Computed values

DFT-r2SCAN gives a trigonal CFe12N2(11-22) slab (P312) a surface energy of 1.99 J m-2.

r²SCAN+D4 gives a rhombohedral As2Cl2La3(0001) slab (R-3m) a surface energy of 0.07 J m-2.

DFT-r2SCAN gives the (101) surface of Ti4WC4N (C2/m) a surface energy of 1.63 J m-2.

DFT-r2SCAN predicts that a cubic B2N8Zn9(1 1 1) slab (P213) (remark: may be polar) has a surface energy of 1.04 J m-2.

r²SCAN+rVV10 gives a monoclinic Ag2HO4V(1 1 -1) slab (P21) (remark: perhaps lowered by a distortion) a surface energy of 0.55 J m-2.

DFT-r2SCAN predicts that a monoclinic BNZr4(2 0 -1) slab (C2/m) has a surface energy of 1.90 J m-2.

DFT-r2SCAN predicts that a cubic Laves phase Ir2Sr(1 1 1) slab has a surface energy of 1.27 J m-2.

r²SCAN+rVV10 gives a tetragonal LiSn2Te3(1 0 1) slab (P4/mmm) (remark: perhaps lowered by a distortion) a surface energy of 0.35 J m-2.

DFT-r2SCAN gives a monoclinic Al15As31Ga16Si2(0 1 0) slab (Cm) a surface energy of 1.01 J m-2.

DFT-r2SCAN gives a monoclinic ordered Zr2W1.5Mo1.5Re(2 0 -1) slab (C2/m) a surface energy of 2.96 J m-2.

DFT-r2SCAN predicts that a hexagonal Ru6SiW(0001) slab (P-6m2) has a surface energy of 2.34 J m-2.

DFT-r2SCAN predicts that the (01-1) surface of Li11CuMo6O24 (P1) has a surface energy of 0.44 J m-2.

DFT-r2SCAN gives the (10-11) facet of trigonal thorium titanate (ThTi2O6) (P-31m) a surface energy of 0.93 J m-2.

DFT-r2SCAN gives the (21-31) surface of CaNi2Rh3 (P6/mmm) (no spin) a surface energy of 1.95 J m-2.

r²SCAN+rVV10 gives a trigonal Te5Tl2Zr4(0001) slab (P3m1) a surface energy of 0.37 J m-2.

DFT-r2SCAN predicts that a monoclinic lanthanum orthovanadate(0 1 0) slab has a surface energy of 0.61 J m-2.

r²SCAN+rVV10 gives the (40-1) surface of LiBaAl3N4 (Cm) a surface energy of 1.21 J m-2.

DFT-r2SCAN predicts that a tetragonal NbRe2Ta2(0 0 1) slab (I4/mmm) has a surface energy of 3.56 J m-2.

r²SCAN+rVV10 gives a monoclinic Br6CaCs2Sn(0 1 0) slab (P21/c) (remark: perhaps lowered by a distortion) a surface energy of 0.23 J m-2.

DFT-r2SCAN gives a hexagonal Ge3La3Nd2(10-12) slab (P63/mcm) a surface energy of 0.88 J m-2.

RPBE gives the (010) surface of Mn3Co4Ge6 (Cmm2) a surface energy of 1.26 J m-2.

DFT-r2SCAN gives an orthorhombic CuS3V(0 0 1) slab (Pnma) a surface energy of 0.12 J m-2.

DFT-r2SCAN predicts that the (010) surface of HfIrZn (Cmcm) has a surface energy of 1.81 J m-2.

DFT-PBEsol gives a tetragonal AlGeNbZn(1 0 1) slab (I-4m2) a surface energy of 1.61 J m-2.